compound & space group & case & theory & strain energy per atom [meV/atom] & longitudinal stress in uniaxial tension (+) or compression (−) [GPa] \\
\hline
Al3AsSb2 & I-4m2, no. 119 & ε_[001] = +3%, uniaxial & r²SCAN+rVV10 & 4.984 & 2.034 \\